compound; symmetry; method; average Bader charge of Cs [e]; average Bader charge of Mn [e]; average Bader charge of H [e]
Cs3MnH5 (cesium manganese hydride); I4/mcm, no. 140; DFT-r2SCAN; 0.78; 0.99; -0.67